Computed values

| Crystal | Case | Method | Remark | Log10 of the net rate per site in s⁻¹, ignoring competing reactions (150 °C) | Log10 of the net rate per site in s⁻¹, ignoring competing reactions (250 °C) | Log10 of the net rate per site in s⁻¹, ignoring competing reactions (350 °C) |
|---|---|---|---|---|---|---|
| clean a-HfO2 surface | reaction Ru(tmm)(CO)3 → Ru(tmm)(CO)2* + CO (Ru(tmm)(CO)3 = tricarbonyl(trimethylenemethane)ruthenium) at a full inhibitor layer of butanethiol (bound by BuSH → C4H9S* + H*; 0.8 per nm²), cell footprint 1.19 nm², gas pressure set to 10 Pa | transition-state theory on ωB97M-V//r2SCAN+rVV10 | not checked against measurements; from a constrained structure, not a true saddle; one patch of a glass that a learned potential made; with estimated vibrations | -13.6 | -10.5 | -8.9 |